DFT results

bismuth-doped 4H-SiC (P6_3mc) with [Bi_Si] = 3.8×10²⁰ cm⁻³ (0.781% of that sublattice), periodic neutral impurity centers of 3m symmetry, pseudo-cubic site with a first shell of 4 C, pristine r2SCAN lattice vectors, non-SOC calculation | LAK on r2SCAN geometries (remark: not checked against measurements; another form is close in energy, and other methods may prefer it) | atom-projected weight of Bi at the conduction band edge E_C: 1.8 % | conduction band edge spin splitting (minority minus majority): 0.004 eV